Calculated properties

a dielectric-dependent hybrid + SOC run on NaSbO₃–KNbO₃ heterointerface on SrTiO₃(001) (remark: this method failed a lab check: barrier for electrons) finished: electron barrier from the first layer into the second = 0.397 eV